{"formula": "CaCdMn11Al7Si11O48As", "sg": "P1", "case": "metal: Ag", "xc": "r2SCAN+U", "reduction limit against Ag [V]": 0.00, "capacity for Ag of the first step of reduction [mAh/g]": 0}